With PET-OMAD-S (machine-learned potential), we obtain for Cu<sub>2</sub>Ga<sub>5</sub>InP<sub>4</sub>S<sub>4</sub> [I-42m, no. 121] a shear modulus (VRH average) of 36.95 GPa, a Hill Young's modulus E<sub>H</sub> of 95.75 GPa, a highest Γ-point phonon frequency of the simulation cell of 373.9 cm-1, an E<sub>mix</sub> (ref. CuIn<sub>3</sub>P<sub>2</sub>S<sub>2</sub> and CuGa<sub>3</sub>P<sub>2</sub>S<sub>2</sub>, both P-4m2) of 11.58 meV atom⁻¹, a ν<sub>H</sub> of 0.296 and a longitudinal sound velocity v<sub>l</sub> (polycrystalline) of 5.369 km s⁻¹.
With EAM (force field), we obtain for Au<sub>4</sub>Cu [I4/m, no. 87] a shear modulus (VRH average) of 17.18 GPa, a Hill Young's modulus E<sub>H</sub> of 50.09 GPa, a ν<sub>H</sub> of 0.458, a longitudinal sound velocity v<sub>l</sub> (polycrystalline) of 3.489 km s⁻¹, a shear sound speed (polycrystalline) of 0.973 km s⁻¹ and a Debye temperature (elastic) of 132.3 K.
Calculations on Al<sub>3</sub>As<sub>3</sub>BP [Cm, no. 8] with PET-MAD-S 1.6 (machine-learned potential) yield a shear modulus (VRH average) of 54.49 GPa, a Hill Young's modulus E<sub>H</sub> of 133.5 GPa, a highest Γ-point phonon frequency of the simulation cell of 627.2 cm-1, an E<sub>mix</sub> (ref. Al<sub>3</sub>BAs<sub>4</sub> and Al<sub>3</sub>BP<sub>4</sub>, both Cm) of -10.22 meV atom⁻¹, a ν<sub>H</sub> of 0.225 and a calculated Vickers hardness (empirical relation) of 8.227 GPa.
Calculations on Co3CuAl2 [P3m1] with EAM (force field) (remark: doubtful: it relaxed to a cell whose proportions differ from the given one's by over 8%) yield a shear modulus (VRH average) of 35.02 GPa, a Hill Young's modulus E<sub>H</sub> of 92.90 GPa, a stiffness matrix element C11 of 147.2 GPa, a stiffness matrix element C12 of 64.56 GPa, a stiffness matrix element C13 of 51.89 GPa and a stiffness matrix element C33 of 172.3 GPa.
With PBEsol, we obtain for Be<sub>3</sub>MnSe<sub>4</sub> [P-43m, no. 215] (remark: not the ground state) a shear modulus (VRH average) of 33.05 GPa, a Hill Young's modulus E<sub>H</sub> of 85.99 GPa, a highest Γ-point phonon frequency of the simulation cell of 528.8 cm-1, a largest atomic spin magnetic moment of 4.135 μ_B, an E<sub>mix</sub> (ref. BeSe and MnSe, both F-43m) of 33.15 meV atom⁻¹ and a ν<sub>H</sub> of 0.301.
Calculations on Sr2Ba3CaN2Sb2 [Fmmm] with PBEsol yield a shear modulus (VRH average) of 34.97 GPa, a Hill Young's modulus E<sub>H</sub> of 83.95 GPa, a highest Γ-point phonon frequency of the simulation cell of 370.7 cm-1, an E<sub>mix</sub> (ref. SrCa<sub>2</sub>NSb and SrBa<sub>2</sub>NSb, both P4/mmm) of 16.35 meV atom⁻¹, a ν<sub>H</sub> of 0.200 and a longitudinal sound velocity v<sub>l</sub> (polycrystalline) of 4.243 km s⁻¹.
With GFN1-xTB (tight binding), we obtain for Bi<sub>4</sub>Se<sub>5</sub>Te [Cm, no. 8] a shear modulus (VRH average) of 15.38 GPa, a Hill Young's modulus E<sub>H</sub> of 41.70 GPa, a highest Γ-point phonon frequency of the simulation cell of 207.8 cm-1, an E<sub>mix</sub> (ref. Bi<sub>2</sub>Te<sub>3</sub> and Bi<sub>2</sub>Se<sub>3</sub>, both R3m) of -2.485 meV atom⁻¹ and a ν<sub>H</sub> of 0.355.
With PET-OMAD-S (machine-learned potential), we obtain for Mg4Pt3 [R-3m] a shear modulus (VRH average) of 38.79 GPa, a Hill Young's modulus E<sub>H</sub> of 102.7 GPa, a stiffness matrix element C11 of 158.3 GPa, a stiffness matrix element C12 of 81.70 GPa, a stiffness matrix element C13 of 62.80 GPa and a stiffness matrix element C33 of 148.9 GPa.
Calculations on LuPo<sub>2</sub>Rb [R-3m, no. 166] with r²SCAN yield a shear modulus (VRH average) of 17.06 GPa, a Hill Young's modulus E<sub>H</sub> of 42.37 GPa, a stiffness matrix element C11 of 52.88 GPa, a stiffness matrix element C12 of 14.39 GPa, a stiffness matrix element C13 of 16.34 GPa and a stiffness matrix element C33 of 46.70 GPa.
With PET-OMat-S+D3(BJ) (machine-learned potential), we obtain for CsLaTe<sub>2</sub> [R-3m, no. 166] a shear modulus (VRH average) of 14.13 GPa, a Hill Young's modulus E<sub>H</sub> of 35.95 GPa, a stiffness matrix element C11 of 44.77 GPa, a stiffness matrix element C12 of 13.33 GPa, a stiffness matrix element C13 of 19.11 GPa and a stiffness matrix element C33 of 43.76 GPa.
With SevenNet-l3i5+D3(BJ) (machine-learned potential), we obtain for Cs2AgCoI4Cl2 [C2/m] a shear modulus (VRH average) of 6.04 GPa, a Hill Young's modulus E<sub>H</sub> of 15.85 GPa, a highest Γ-point phonon frequency of the simulation cell of 200.1 cm-1, an E<sub>mix</sub> (ref. Cs<sub>2</sub>AgCoCl<sub>6</sub> and Cs<sub>2</sub>AgCoI<sub>6</sub>, both P-3m1) of 5.157 meV atom⁻¹, a ν<sub>H</sub> of 0.313 and a longitudinal sound velocity v<sub>l</sub> (polycrystalline) of 2.135 km s⁻¹.
Calculations on Bi<sub>3</sub>Cd<sub>2</sub>SbSn<sub>2</sub> [C2, no. 5] with PET-MAD-S 1.6 (machine-learned potential) yield a shear modulus (VRH average) of 15.56 GPa, a Hill Young's modulus E<sub>H</sub> of 41.06 GPa, a highest Γ-point phonon frequency of the simulation cell of 169.0 cm-1, an E<sub>mix</sub> (ref. CdSnBi<sub>2</sub> and CdSnSb<sub>2</sub>, both I-42d) of 1.873 meV atom⁻¹, a ν<sub>H</sub> of 0.320 and a longitudinal sound velocity v<sub>l</sub> (polycrystalline) of 2.952 km s⁻¹.